## ordered CaAg₂Sn₀.₅Ge₁.₅ (Amm2)
DFT (r2SCAN) results
mean distance from Sn to its 5 nearest neighbours: 2.731 Å